DFT results

* OH-terminated amorphous Al2O3 (7.2 OH nm⁻²), reaction MoO2Br2 → MoO2Br* + Br*, 1.11 nm² cell: rev-vdW-DF2//r²SCAN+rVV10 (remark: r2SCAN+rVV10 missed its lab check on barriers; one patch of a glass that a learned potential made; other bonds change too; the slab has a lower form) ΔETS (vs. separated reactants) -0.15 eV
* zirconium mononitride [Fm-3m, cubic], Pt dissolved, rich limits set by the pure elements or spontaneous vacancies, ignoring other compounds: PBEsol on r²SCAN geometries (remark: the same calculation in r2SCAN missed its lab check) equilibrium activation energy for diffusion by the N vacancy mechanism, relative to its most stable site (Zr-rich limit) 3.52 eV, equilibrium activation energy Q for diffusion via N vacancies in the N-rich limit, measured from its lowest-energy site 9.66 eV
* EtCpH adsorbed on the Ru(10-15) surface, EtCpH: 1-ethylcyclopentadiene: r²SCAN+rVV10//rev-vdW-DF2 (remark: the same calculation in rev-vdW-DF2 missed its lab check) adsorption energy E_ads (negative = bound) -3.46 eV, energy of formation from CH4(g) and H2(g) 4.57 eV
* reaction Al(C2H5)2(hfac)* → Al(C2H5)2* + hfac* on Al-terminated θ-CuAl2(001), hfac: hexafluoroacetylacetonate: optB88-vdW//rev-vdW-DF2 (remark: the same calculation in rev-vdW-DF2 missed its lab check; the barrier may be too low, as DFT didn't follow the whole path; DFT didn't follow the whole path) reaction barrier measured from the adsorbed reactant 1.25 eV, saddle-point energy with respect to the gaseous reactant -1.57 eV
* HCOOH* → CHOH* + O* on Mo(110) already carrying 5.3 × 10¹⁴ Cl adatoms/cm², 1.12 nm² cell: rev-vdW-DF2 (remark: this method missed its lab check on clean surfaces' barriers; the barrier may be too high, as the path starts above the reactants' lowest state; the layer rearranges into a higher form than its reference, and a lower one may exist; any barrier to entering the layer is left out) saddle-point energy with respect to the gaseous reactant -0.67 eV
* hydroxylated β-Ga2O3(010) with 5.8 terminal and 5.8 bridging OH/nm², reaction O-H* + ZnCl2 → O-ZnCl* + HCl (first ligand exchange), 1.37 nm² cell: r²SCAN+rVV10 (remark: the saddle covers only a later part of the step) zero-point correction to the activation barrier, from the start of the path -0.16 eV, ZPE correction to the transition state energy, referenced to the separated reactants -0.12 eV
* amorphous In-Ga-Zn-O (In:Ga:Zn = 1:1:4), O atom (bonded to 1 Ga and 2 Zn; 3.29 Å from the defect) at an O vacancy holding one H (charge +1; as H on metal; the missing O was bonded to 1 Ga and 2 Zn; nearest metals Zn at 1.9 Å, Ga at 1.9 Å, Zn at 2.3 Å, Zn at 3.5 Å and In at 3.6 Å): LAK on r²SCAN geometries (remark: such values missed their lab check; a learned potential made the glass) C_Q(¹⁷O) 5.41 MHz
* the reaction SiH3SiHSiH3* → SiH3SiH* + SiH3* on Mo/Si-terminated tetragonal MoSi2(110): optB88-vdW//rev-vdW-DF2 (remark: the same calculation in rev-vdW-DF2 missed its lab check; an adsorbate has partly split) reaction barrier measured from the adsorbed reactant 0.48 eV
* ferroelectric LN [R3c, rhombohedral], Ta_i: r²SCAN with HSE06 band edges (remark: a lower state may be missing; an unsure finite-size correction; a charge may not be stable; the guest may have taken a host atom's site) zero-phonon line for hole capture in charge state +4 4.02 eV, lattice relaxation energy for hole capture by the +4 charge state 0.72 eV, average phonon energy ⟨ħω⟩ for hole trapping at a defect of charge +4 79 meV, lower bound on the Huang–Rhys factor S for hole capture in charge state +4 9.2, classical barrier for nonradiative hole capture in charge state +4 3.74 eV, emission linewidth at 300 K for hole capture by the +4 charge state 0.59 eV
* Ruddlesden-Popper Ca2HfO4, stress-free, space group Pbca, the ideal Ruddlesden-Popper cell's axes a ≤ b: r²SCAN+rVV10 (remark: not checked against measurements) average cation–anion–cation bond angle between linked octahedra 147.7 °, largest departure of a unit-cell angle from 90° 1.3 °
* amorphous In-Ga-Zn-O (In:Ga:Zn = 5:1:3), Zn atom (bonded to 4 O at 1.88 to 2.27 Å), defect-free, quenched sample 2: HSE06 on r²SCAN geometries (remark: such values missed their lab check; a learned potential made the glass) ⁶⁷Zn C_Q 42.1 MHz
* low-density a-InGaZnO4 model with ρ = 5.24 g·cm⁻³, Zn atom (neighbours O at 1.81, 1.83 and 2.02 Å; nearest metal Ga at 3.02 Å; 2.45 Å from the defect) at an O vacancy (charge +1; the missing O was bonded to 1 Ga and 3 Zn; nearest metals Ga at 1.8 Å, Zn at 2.5 Å, Zn at 2.5 Å, Zn at 2.7 Å and Zn at 3.7 Å): DFT (r2SCAN) (remark: not checked against measurements; a learned potential made the glass; the isotropic part lacks core polarization; this form is never the stable one in HSE06) ⁶⁷Zn isotropic hyperfine parameter A_iso -6.1 MHz, principal value of A(⁶⁷Zn) with the smallest magnitude -2.6 MHz, intermediate-magnitude ⁶⁷Zn A-tensor principal component -6.3 MHz, ⁶⁷Zn hyperfine principal value (largest in magnitude) -9.4 MHz
* single Al adatom on uncoated TiN(100): transition-state theory on rev-vdW-DF2 with r²SCAN+rVV10's prefactor (remark: the same calculation in r2SCAN+rVV10 missed its lab check on barriers) hopping rate per path in the easiest direction at 25 °C 1700 s⁻¹, hopping rate per path in the easiest direction at 100 °C 130000 s⁻¹, hopping rate per path in the easiest direction at 250 °C 1.8e+07 s⁻¹, hopping rate per path in the easiest direction at 400 °C 2.8e+08 s⁻¹
* beta-silicon nitride [P6_3/m, hexagonal], As_N, on the N site with 3 Si neighbours at a mean 1.74 Å, net spin 1 μB at charge -3 and 0 μB at charge -4: DD-r²SCAN (remark: it has rearranged away from the named sites; one charge is never the lowest (negative U); an unsure charge correction) ΔQ (-3/-4) 3.92 amu^½ Å, maximum displacement of any atom between the q = -3 and q = -4 geometries 0.36 Å
* Ir-substituting W at the [001] symmetric tilt Σ5 (310) grain boundary in CsCl-type IrAl, one solute atom per 0.85 nm²: DFT-PBEsol (remark: not checked against measurements) Δ(2γ_int) per solute atom in the Rice-Wang model, solute in the as-cleaved position (negative = embrittling) 1.33 eV
* loss of CH3C(CH2)CH3 from Ti(CH3C(CH2)CH3)I3* to form TiI3* + CH3C(CH2)CH3* on γ-TiAl(110) (Al-terminated): RPBE//rev-vdW-DF2 (remark: may include the slab's own magnetism; only an estimate, as no saddle converged; the top lies below the separated reactants or products) reaction barrier measured from the adsorbed reactant -0.18 eV
* amorphous Ga-Zn-O with Ga:Zn = 1:2, O atom (neighbours Ga at 1.87 Å (which has 4 O), Ga at 1.89 Å (4 O), Ga at 2.00 Å (4 O); 2.35 Å from the defect) at an O vacancy (charge +1; the missing O was bonded to 1 Ga and 2 Zn; nearest metals Ga at 1.7 Å, Zn at 1.9 Å, Zn at 2.3 Å, Ga at 3.0 Å and Ga at 3.5 Å): LAK on r²SCAN geometries (remark: a learned potential made the glass; this form is never the stable one in HSE06) s-orbital spin population in the atom's PAW sphere 0.009 electrons, p component of the local spin magnetization in the PAW sphere 0.083 electrons
* gas-phase ion-pair formation e⁻ + Hf(OEt) → Hf⁺ + OEt⁻ + e⁻: ωB97M-V//ωB97X-D3(BJ) (remark: not checked against measurements; spin-contaminated; an atom's spin-orbit lowering may be too small) thermodynamic energy threshold E_thr at 0 K 10.04 eV
* bare Al(111), surface Al atom (bonded to 9 Al, and to W of the adsorbate; level with the adsorbate-free surface's top heavy atom; Al-Al 2.78 to 2.86 Å, Al-adsorbate W 3.11 Å) beside reacted WF6 (split into F5W (on Al) and F (on Al)), coverage 0.91 per nm²: RPBE ΔSCF on r²SCAN+rVV10 geometries (remark: its lab check passed, but had no case like this; other products may be lower) Al 2p3/2 binding energy (referenced to the Fermi level, calibrated to one measured line) 72.56 eV, Al 2p3/2 core-level shift with respect to the substrate line -0.08 eV
* P42/nmc-phase ZrO2 with 6.25% Al cation substitution, charge-compensated by vacancies on 1.56% of O sites, plus uncompensated vacancies on another 3.12% of O sites, stress-free, one quasi-random Zr30Al2O61 cell: r²SCAN+rVV10 cell volume per cation 33.03 Å3
* Si(001)/SiO2/HfO2 structure with aluminum incorporated in the gate dielectric, Si atom (bonded to 3 Si at 2.35 to 2.39 Å; 0.0 Å from the defect's centre; 0.3 Å into the Si from the Si/SiO2 interface at the channel's upper face) at a Si dangling bond (backed by three Si) (charge -1; 0.3 Å into the Si from the Si/SiO2 interface at the channel's upper face) in a stack: r²SCAN ΔSCF on HSE06 geometries (remark: atoms' shifts narrowly missed their lab check; one small model of the interface; the frozen core made Si's shifts 12% too large in test molecules) Si 2p core-level shift relative to the same atom in the defect-free structure -1.44 eV
* CaTiO3 with the perovskite structure, (001) film at -1% biaxial strain, space group P21/m, pseudocubic axes a ≤ b: DFT (LDA) (remark: the same calculation in r2SCAN+rVV10 missed its lab check; functionals disagree on whether it's polar; r2SCAN+rVV10 missed a lab check of how strain shifts anatase's soft mode) frequency of the a-polarised soft phonon 151 cm⁻¹, soft phonon frequency for polarization along b 141 cm⁻¹, polar soft-mode frequency ωSM along c 61 cm⁻¹, a-axis soft-mode contribution normalized to the a-axis ionic dielectric constant 0.44, soft-mode dielectric strength normalised to the sum over all polar phonons (E ∥ b) 0.39, soft-mode dielectric strength normalised to the sum over all polar phonons (E ∥ c) 0.98
* O-vacancy defect near the interface of an amorphous Al2O3 film on amorphous SiO2, 4.7 Å into the amorphous SiO2 from interface 1, at a site bonded to 2 Si: TASK (remark: one site in one model; the same calculation in HSE06 missed its lab check) thermodynamic charge-state transition energy (+2/0) measured from the valence band top of amorphous Al2O3 1.42 eV
* Si(111) with OH chemisorbed on all top-layer Si atoms, one per atom, surface O atom (bonded to Si, and to Mo of the adsorbate; 0.1 Å below the adsorbate-free surface's top heavy atom) beside the adsorbed product of the step O-H* + MoO2Cl2 → O-MoO2Cl* + HCl, coverage 0.87 per nm²: PBEsol ΔSCF on r²SCAN+rVV10 geometries (remark: its lab check passed, but had no case like this; an idealized termination; the product may have lower forms; less sure, as electrons probably drifted into a level that the hole pulls down) EB(O 1s) (adsorbate-free surface E_vac = 0, calibrated to one experimental line) 536.45 eV
* SrTiO3 with the perovskite structure, (001) film clamped to the lattice of BaSnO3, space group Ima2, pseudocubic axes a ≤ b: DFT-PBEsol (remark: the same calculation in r2SCAN+rVV10 missed its lab check; the cell is polar, so this may be a frozen ferroelectric's response; r2SCAN+rVV10 missed a lab check of how strain shifts anatase's soft mode; omits the quantum motion that keeps real SrTiO3 non-polar) frequency of the a-polarised soft phonon 83 cm⁻¹, soft phonon frequency for polarization along b 83 cm⁻¹, polar soft-mode frequency ωSM along c 58 cm⁻¹, a-axis soft-mode contribution normalized to the a-axis ionic dielectric constant 0.28, soft-mode dielectric strength normalised to the sum over all polar phonons (E ∥ b) 0.27, soft-mode dielectric strength normalised to the sum over all polar phonons (E ∥ c) 0.19
* Mo substituting for Si at the coincidence interface of tetragonal MoSi2(110) with Ti-terminated TiN(111), one antisite atom per 0.71 nm², matched at 4:9 surface cells, rotated by 0.1°, TiN strained by 0.9% and 0.6%: DFT-PBEsol (remark: not checked against measurements; an idealized interface, with no sites tried inside the TiN) minimum segregation energy over all sites, relative to a substitutional site in bulk MoSi2 (negative if bound) -2.30 eV
* CH3I* on Al-terminated Al3Ti(110): rev-vdW-DF2 vibrational zero-point energy change accompanying adsorption 0.01 eV, Bader charge on the adsorbate (net) -0.04 e, work-function difference between the surface with and without the adsorbate, one adsorbate per 1.4 nm² -0.43 eV, upper end of the adsorbate's harmonic vibrational spectrum 3109 cm⁻¹
* gaseous CF3CN, name: trifluoroacetonitrile: B2GP-PLYP-D3(BJ)//ωB97X-D3(BJ) vertical IE 14.29 eV, first adiabatic ionization energy 13.78 eV, EA (adiabatic) 0.00 eV
* the gas-phase dissociative ionization e⁻ + OsF4 → OsF3 + F⁺ + 2 e⁻: CCSD(T)//ωB97X-D3(BJ) (remark: not checked against measurements; a ground state's spin is unsure) thermodynamic energy threshold E_thr at 0 K 21.63 eV
* the first intermediate in the aqueous cleavage of the Si-O bond of Si(CH2Cl)(OH)2-OSiH3 (a cluster model of a low-k film or a silane's monolayer) by HF, 3 further explicit waters, etchant at 1 mol/L, associative path; at this point: adduct: ωB97M-V/SMD//B3LYP-D4 WBI of the Si–O bond to the leaving group 0.49, IAO partial charge of the central Si 1.82 e, IAO-derived partial atomic charge on the O being displaced -0.99 e, new-bond Si–F Wiberg index 0.47
* otherwise H-covered Si(001)-2×1, reaction SiHCl3(g) → SiHCl2* + Cl* (dissociative adsorption) at neighbouring atoms of two dimers in one row (bare Ge and bare Ge), 2.36 nm² cell: r²SCAN+rVV10 TS distance between the Si and Ge atoms that become bonded 2.82 Å, TS distance between the Cl and Ge atoms that become bonded 2.77 Å, TS bond length of the Si–Cl bond that is cleaved 2.14 Å, lower bound on the imaginary frequency of the transition state 74 cm⁻¹
* sandwich of non-crystalline Al2O3 between TaN(001) slabs (oxygen content raised by 4.8 atoms per nm²), O atom (bonded to 4 Al at 1.82 to 1.96 Å; 4.3 Å into the amorphous Al2O3 from the electrode's outer plane) in a stack: DFT (r2SCAN) (remark: one small model of the interface; the stack has a lower, rebuilt form) Bader partial charge q of oxygen (ground state) -1.74 e, electron accumulation on the atom upon its core ionization, counted over bands within approx. 1 eV of the Fermi level 0.00